DFT results

TiTaW2 (F-43m), (110) surface, 6.7 Å slab by EAM (force field) => surface energy per unit area 2.08 J m-2
MnFeSi (P-62m), (10-10) surface, 10.9 Å slab by HSEsol (remark: doubtful: it includes the strain energy of another functional's geometry) => surface energy per unit area 2.20 J m-2
SrGeF6 (Fm-3m), (110) surface, 11.9 Å slab by PBEsol => surface energy per unit area 0.52 J m-2
Ba2CaAu (R3m), (11-20) surface, 8.9 Å slab by r²SCAN => surface energy per unit area 0.40 J m-2
CuAl4 (R-3m), (10-11) surface, 9.7 Å slab by LDA (remark: doubtful: it includes the strain energy of another functional's geometry) => surface energy per unit area 1.07 J m-2
BaNiF6 (R-3m), (11-20) surface, 3.7 Å slab by r2SCAN+rVV10 => surface energy per unit area 0.43 J m-2
Y2ZnSn (P2_1/m), (010) surface, 6.3 Å slab by r²SCAN => surface energy per unit area 1.14 J m-2
MgHg4SeTe4 (Imm2), (100) surface, 9.1 Å slab by PET-MAD-S 1.6 (machine-learned potential) => surface energy per unit area 0.22 J m-2
La4PdAg3 (P4/mmm), (110) surface, 10.6 Å slab by AM05 (remark: doubtful: it includes the strain energy of another functional's geometry) => surface energy per unit area 0.90 J m-2
CsHg2InSe4 (I222), (001) surface, 13.8 Å slab by PET-MAD-S 1.6+D3(BJ) (machine-learned potential) => surface energy per unit area 0.24 J m-2
Ir4Rh (I4/m), (110) surface, 8.5 Å slab by HSE06 (remark: doubtful: it includes the strain energy of another functional's geometry) => surface energy per unit area 3.60 J m-2
BaRuV2O8 (P-3m1), (10-10) surface, 4.8 Å slab by r2SCAN+D3(BJ)-ATM (remark: doubtful: it includes the strain energy of another functional's geometry) => surface energy per unit area 1.48 J m-2
Rb2VSe5 (C2), (001) surface, 9.8 Å slab by PBEsol (remark: not the ground state) => surface energy per unit area 0.25 J m-2
ScAuGa (P6_3/mmc), (11-20) surface, 4.4 Å slab by r2SCAN+SOC (remark: doubtful: it includes the strain energy of another functional's geometry) => surface energy per unit area 1.44 J m-2
IrCo2Ni (P-6m2), (11-20) surface, 3.9 Å slab by LDA (remark: doubtful: it includes the strain energy of another functional's geometry) => surface energy per unit area 3.40 J m-2
InGa3Al2As6 (C2), (100) surface, 18.2 Å slab by LDA (remark: doubtful: it includes the strain energy of another functional's geometry) => surface energy per unit area 0.84 J m-2